formula  symmetry  case  theory  remark  result
zirconia (ZrO$_{2}$)  P4$_{2}$/nmc, No. 137  tetragonal structure, in shear on (011) along [100], other stresses relaxed  RPBE  the crystal gave way at the first strain  shear component of the Cauchy stress at an imposed shear strain of 0.35% -0.25 GPa
MgO  Fm-3m  in shear on (110) along [1-10], other stresses relaxed  RPBE  -  shear component of the Cauchy stress at an imposed shear strain of 1.4% 1.12 GPa; shear component of the Cauchy stress at an imposed shear strain of 3.5% 2.76 GPa; shear component of the Cauchy stress at an imposed shear strain of 7% 5.32 GPa; shear component of the Cauchy stress at an imposed shear strain of 10.5% 7.50 GPa; shear component of the Cauchy stress at an imposed shear strain of 14% 9.20 GPa
gallium nitride (GaN)  P6$_{3}$mc, No. 186  wurtzite phase, under pure shear stress on the (11-20) plane in the [0001] direction  RPBE  -  shear component of the Cauchy stress at an imposed shear strain of 21% 17.3 GPa; shear component of the Cauchy stress at an imposed shear strain of 24.5% 19.7 GPa; shear component of the Cauchy stress at an imposed shear strain of 28% 21.8 GPa; shear component of the Cauchy stress at an imposed shear strain of 31.5% 23.6 GPa
Si  Fd-3m  ordered alloy with In on 1 of 16 Si sites, neutral Si15In cell of symmetry F-43m, in shear on (111) along [11-2], other stresses relaxed  r²SCAN  -  shear component of the Cauchy stress at an imposed shear strain of 21% 6.52 GPa; shear component of the Cauchy stress at an imposed shear strain of 24.5% 6.94 GPa; shear component of the Cauchy stress at an imposed shear strain of 28% 7.33 GPa; shear component of the Cauchy stress at an imposed shear strain of 31.5% 7.52 GPa; shear component of the Cauchy stress at an imposed shear strain of 35% 7.44 GPa; shear component of the Cauchy stress at an imposed shear strain of 38.5% 7.43 GPa
Fe  Im-3m  in shear on (110) along [1-11], other stresses relaxed  r²SCAN  functionals differ widely for this metal  shear component of the Cauchy stress at an imposed shear strain of 19.2% 5.43 GPa; shear component of the Cauchy stress at an imposed shear strain of 21% 5.20 GPa
carbon (C)  Fd-3m, No. 227  relaxed (111)[11-2] shear, constant hydrostatic P = 4 GPa, stress and strain measured from the pressurized state  GGA-PBEsol  -  shear component of the Cauchy stress at an imposed shear strain of 1.4% 6.95 GPa; shear component of the Cauchy stress at an imposed shear strain of 3.5% 17.0 GPa; shear component of the Cauchy stress at an imposed shear strain of 7% 32.8 GPa; shear component of the Cauchy stress at an imposed shear strain of 10.5% 47.2 GPa; shear component of the Cauchy stress at an imposed shear strain of 14% 60.0 GPa; shear component of the Cauchy stress at an imposed shear strain of 17.5% 71.2 GPa
gallium arsenide (GaAs)  F-43m, No. 216  under (110)[001] shear, all other stress components relaxed  GGA-PBEsol  -  shear component of the Cauchy stress at an imposed shear strain of 21% 10.4 GPa; shear component of the Cauchy stress at an imposed shear strain of 24.5% 11.6 GPa; shear component of the Cauchy stress at an imposed shear strain of 28% 12.4 GPa; shear component of the Cauchy stress at an imposed shear strain of 29.8% 12.4 GPa
nickel monosilicide (NiSi)  Pnma, No. 62  MnP-type phase, lattice parameters b < a < c, shear deformation in the (010)[100] system with relaxation of the other stresses  RPBE  not well converged with the k-mesh, so an early peak may not be real  shear component of the Cauchy stress at an imposed shear strain of 1.4% 1.66 GPa; shear component of the Cauchy stress at an imposed shear strain of 3.5% 4.09 GPa; shear component of the Cauchy stress at an imposed shear strain of 7% 7.84 GPa; shear component of the Cauchy stress at an imposed shear strain of 10.5% 10.9 GPa; shear component of the Cauchy stress at an imposed shear strain of 14% 13.1 GPa; shear component of the Cauchy stress at an imposed shear strain of 15.9% 13.5 GPa
aluminum nitride (AlN)  P6$_{3}$mc, No. 186  ordered B-for-Al substitution (1 per 6 Al sites), wurtzite phase, neutral Al$_{5}$BN$_{6}$ cell with P31m symmetry, sheared on the (10-10) plane in the [-12-10] direction, all other stresses relaxed to zero  r²SCAN  -  shear component of the Cauchy stress at an imposed shear strain of 1.4% 2.09 GPa; shear component of the Cauchy stress at an imposed shear strain of 3.5% 5.16 GPa; shear component of the Cauchy stress at an imposed shear strain of 7% 9.98 GPa; shear component of the Cauchy stress at an imposed shear strain of 10.5% 14.2 GPa; shear component of the Cauchy stress at an imposed shear strain of 14% 17.6 GPa; shear component of the Cauchy stress at an imposed shear strain of 17.5% 19.9 GPa
zinc oxide (ZnO)  P6$_{3}$mc, No. 186  wurtzite phase, under pure shear stress on the (11-20) plane in the [0001] direction  RPBE  -  shear component of the Cauchy stress at an imposed shear strain of 1.4% 0.52 GPa; shear component of the Cauchy stress at an imposed shear strain of 3.5% 1.30 GPa; shear component of the Cauchy stress at an imposed shear strain of 7% 2.60 GPa; shear component of the Cauchy stress at an imposed shear strain of 10.5% 3.90 GPa; shear component of the Cauchy stress at an imposed shear strain of 14% 5.19 GPa; shear component of the Cauchy stress at an imposed shear strain of 17.5% 6.47 GPa
molybdenum disilicide (MoSi$_{2}$)  I4/mmm, No. 139  C11b, [100](010) shear, all other σ$_{ij}$ = 0  GGA-PBEsol  -  shear component of the Cauchy stress at an imposed shear strain of 1.4% 2.82 GPa; shear component of the Cauchy stress at an imposed shear strain of 3.5% 7.01 GPa; shear component of the Cauchy stress at an imposed shear strain of 7% 13.8 GPa; shear component of the Cauchy stress at an imposed shear strain of 10.5% 20.0 GPa; shear component of the Cauchy stress at an imposed shear strain of 14% 25.3 GPa
hafnium oxide (HfO$_{2}$)  P2$_{1}$/c, No. 14  baddeleyite-type, a < b < c setting, β = 100°, relaxed (pure) shear on the (011)[100] slip system  GGA-PBEsol  -  shear component of the Cauchy stress at an imposed shear strain of 14.9% 12.7 GPa
SiO2  P3121  α-quartz structure, in shear on (11-20) along [0001], other stresses relaxed  GGA-PBEsol  the indices depend on the axes' setting, which may be turned 180° about c from the usual one  shear component of the Cauchy stress at an imposed shear strain of 1.4% 0.62 GPa; shear component of the Cauchy stress at an imposed shear strain of 3.5% 1.55 GPa; shear component of the Cauchy stress at an imposed shear strain of 7% 2.89 GPa; shear component of the Cauchy stress at an imposed shear strain of 8.8% 3.49 GPa; shear component of the Cauchy stress at an imposed shear strain of 9.6% 3.64 GPa
alumina (Al$_{2}$O$_{3}$)  R-3c, No. 167  corundum prototype, shear system (0001)[2-1-10], all other strains free to relax  RPBE  -  shear component of the Cauchy stress at an imposed shear strain of 1.4% 1.67 GPa; shear component of the Cauchy stress at an imposed shear strain of 3.5% 4.13 GPa; shear component of the Cauchy stress at an imposed shear strain of 7% 7.99 GPa; shear component of the Cauchy stress at an imposed shear strain of 10.5% 11.2 GPa; shear component of the Cauchy stress at an imposed shear strain of 14% 13.5 GPa; shear component of the Cauchy stress at an imposed shear strain of 16.1% 14.1 GPa
tungsten disilicide (WSi$_{2}$)  I4/mmm, No. 139  C11b, [110](001) shear, all other σ$_{ij}$ = 0  GGA-PBEsol  -  shear component of the Cauchy stress at an imposed shear strain of 1.4% 2.96 GPa; shear component of the Cauchy stress at an imposed shear strain of 3.5% 7.39 GPa; shear component of the Cauchy stress at an imposed shear strain of 7% 14.4 GPa; shear component of the Cauchy stress at an imposed shear strain of 10.5% 20.7 GPa; shear component of the Cauchy stress at an imposed shear strain of 14% 26.4 GPa; shear component of the Cauchy stress at an imposed shear strain of 17.5% 31.2 GPa
aluminum (Al)  Fm-3m, No. 225  under (001)[110] shear, all other stress components relaxed  r²SCAN  -  shear component of the Cauchy stress at an imposed shear strain of 1.4% 0.67 GPa; shear component of the Cauchy stress at an imposed shear strain of 3.5% 1.65 GPa; shear component of the Cauchy stress at an imposed shear strain of 7% 3.23 GPa; shear component of the Cauchy stress at an imposed shear strain of 10.5% 4.69 GPa; shear component of the Cauchy stress at an imposed shear strain of 14% 5.78 GPa; shear component of the Cauchy stress at an imposed shear strain of 17.5% 6.57 GPa
titanium nitride (TiN)  Fm-3m, No. 225  relaxed (110)[1-10] shear, constant hydrostatic P = 8 GPa, stress and strain measured from the pressurized state  RPBE  past the first instability in r2SCAN  shear component of the Cauchy stress at an imposed shear strain of 14% 27.8 GPa; shear component of the Cauchy stress at an imposed shear strain of 17.5% 30.3 GPa; shear component of the Cauchy stress at an imposed shear strain of 21% 30.9 GPa; shear component of the Cauchy stress at an imposed shear strain of 24.5% 30.5 GPa; shear component of the Cauchy stress at an imposed shear strain of 28% 29.2 GPa
silicon nitride (Si$_{3}$N$_{4}$)  P6$_{3}$/m, No. 176  β-Si$_{3}$N$_{4}$ structure, (01-10)[2-1-10] shear, other stress components relaxed  GGA-PBEsol  -  shear component of the Cauchy stress at an imposed shear strain of 18.4% 17.3 GPa; shear component of the Cauchy stress at an imposed shear strain of 18.8% 16.6 GPa; shear component of the Cauchy stress at an imposed shear strain of 19.2% 14.6 GPa; shear component of the Cauchy stress at an imposed shear strain of 21% 14.6 GPa
cadmium telluride (CdTe)  F-43m, No. 216  under (111)[11-2] shear, all other stress components relaxed  r²SCAN  -  shear component of the Cauchy stress at an imposed shear strain of 56% 1.92 GPa
Pd  Fm-3m  in shear on (111) along [1-10], other stresses relaxed  RPBE  -  shear component of the Cauchy stress at an imposed shear strain of 1.4% 0.37 GPa; shear component of the Cauchy stress at an imposed shear strain of 3.5% 0.87 GPa; shear component of the Cauchy stress at an imposed shear strain of 7% 1.38 GPa; shear component of the Cauchy stress at an imposed shear strain of 10.5% 1.62 GPa; shear component of the Cauchy stress at an imposed shear strain of 14% 1.85 GPa; shear component of the Cauchy stress at an imposed shear strain of 16.8% 1.99 GPa
SrTiO3  Pm-3m  cubic perovskite structure, in shear on (001) along [110], other stresses relaxed  r²SCAN  in r2SCAN the structure is unstable, or nearly so, even before it's strained  shear component of the Cauchy stress at an imposed shear strain of 1.4% 1.72 GPa; shear component of the Cauchy stress at an imposed shear strain of 3.5% 4.29 GPa; shear component of the Cauchy stress at an imposed shear strain of 7% 8.58 GPa; shear component of the Cauchy stress at an imposed shear strain of 10.5% 12.9 GPa; shear component of the Cauchy stress at an imposed shear strain of 14% 17.1 GPa; shear component of the Cauchy stress at an imposed shear strain of 17.5% 21.3 GPa
LiTaO3  R3c  LiNbO3-type structure, in shear on (0001) along [2-1-10], other stresses relaxed  GGA-PBEsol  -  shear component of the Cauchy stress at an imposed shear strain of 15.8% 9.04 GPa; shear component of the Cauchy stress at an imposed shear strain of 17.5% 8.42 GPa
boron arsenide (BAs)  F-43m, No. 216  under (111)[-1-12] shear, all other stress components relaxed  r²SCAN  -  shear component of the Cauchy stress at an imposed shear strain of 21% 27.5 GPa; shear component of the Cauchy stress at an imposed shear strain of 24.5% 29.8 GPa; shear component of the Cauchy stress at an imposed shear strain of 25.8% 30.1 GPa; shear component of the Cauchy stress at an imposed shear strain of 28% 29.5 GPa; shear component of the Cauchy stress at an imposed shear strain of 31.5% 23.3 GPa
calcium fluoride (CaF$_{2}$)  Fm-3m, No. 225  cubic fluorite, shear plane (001), shear direction [110], all other σ$_{ij}$ = 0  GGA-PBEsol  -  shear component of the Cauchy stress at an imposed shear strain of 1.4% 0.45 GPa; shear component of the Cauchy stress at an imposed shear strain of 3.5% 1.14 GPa; shear component of the Cauchy stress at an imposed shear strain of 7% 2.24 GPa; shear component of the Cauchy stress at an imposed shear strain of 10.5% 3.25 GPa; shear component of the Cauchy stress at an imposed shear strain of 14% 4.17 GPa; shear component of the Cauchy stress at an imposed shear strain of 17.5% 4.88 GPa